DFT results

Within LDA, a neutral Ge-on-Se antisite (site 5 of 5) in Sn3Ge2Se10 (P-3m1) (45-atom cell, from the pure elements) (remark: doubtful: it includes the strain energy of another functional's geometry) is found to have a formation energy E_f of -0.6 eV.
Within r²SCAN+rVV10, neutral antisite Rh on the Co sublattice in Rh2CoAl4 (P4/mmm) (28-atom cell, from the pure elements) (remark: doubtful: it includes the strain energy of another functional's geometry) is found to have a formation energy E_f of -1.3 eV.
Within r²SCAN+D3(BJ), a neutral vacancy on the Sn sublattice in Cs2SnSb2 (C2/c) (30-atom cell, from the pure elements) (remark: doubtful: it includes the strain energy of another functional's geometry) is found to have a formation energy E_f of 2.5 eV.
The neutral Ni self-interstitial in Ni2In2Bi (P3m1) (30-atom cell, from the pure elements) was studied in HSE06 (remark: doubtful: it includes the strain energy of another functional's geometry), where its formation energy E_f equals 0.5 eV.
Within vdW-DF3-opt1, a neutral S interstitial in Cd7HgS7Se (R3m) (48-atom cell, from the pure elements) (remark: doubtful: it includes the strain energy of another functional's geometry) is found to have a formation energy E_f of 1.0 eV.
Within PET-OMat-S (machine-learned potential), a neutral Ca vacancy (4-fold site) in Ca3Pd2 (R-3) (30-atom cell, Ca-rich) is found to have a formation energy E_f of 2.0 eV.
A neutral vacancy on the O sublattice (4-fold site) in BaCoSe2O8 (R-3) (36-atom cell, from the pure elements) was studied in HSE06 (remark: doubtful: it includes the strain energy of another functional's geometry), where its formation energy E_f equals 1.3 eV.
Within r²SCAN+SOC, neutral antisite Nb on the Ru sublattice in NbRuPt2 (P4/mmm) (32-atom cell, from the pure elements) is found to have a formation energy E_f of 0.0 eV.
A neutral vacancy on the Ge sublattice (next to 2 Hf, 3 Pd and 4 Sc) in Sc2HfPd3Ge3 (Amm2) (36-atom cell, from the pure elements) was studied in vdW-DF3-opt2 (remark: doubtful: it includes the strain energy of another functional's geometry), where its formation energy E_f equals 3.0 eV.
Within TM, neutral antisite Zn on the Hf sublattice in ordered Hf0.5Zr0.5Zn (P4/mmm) (32-atom cell, from the pure elements) (remark: doubtful: it includes the strain energy of another functional's geometry) is found to have a formation energy E_f of 0.9 eV.
A neutral Pt vacancy in BaPtIn5 (P4/mmm) (28-atom cell, from the pure elements) was studied in PBEsol, where its formation energy E_f equals 2.4 eV.
Within PET-OMAD-S (machine-learned potential), a neutral vacancy on the Cu sublattice in Ba2Sr2Cu (P4/mmm) (30-atom cell, from the pure elements) is found to have a formation energy E_f of -0.2 eV.
A neutral Mg vacancy (site 2 of 2) in Sr2Mg2Sb3 (P-1) (28-atom cell, from the pure elements) was studied in PBEsol, where its formation energy E_f equals 2.2 eV.
The neutral Na self-interstitial in NaGeP (R3m) (48-atom cell, from the pure elements) was studied in PBEsol (remark: doubtful), where its formation energy E_f equals 1.2 eV.
Neutral antisite Zn on the Ga sublattice (site 1 of 3) in Ca2Cu3ZnGa4 (P-4m2) (30-atom cell, from the pure elements) was studied in PET-MAD-S 1.6 (machine-learned potential), where its formation energy E_f equals 0.3 eV.
A neutral Cu vacancy in CaAuCuGe2 (I-4m2) (25-atom cell, from the pure elements) was studied in r²SCAN-L (remark: doubtful: it includes the strain energy of another functional's geometry), where its formation energy E_f equals 0.5 eV.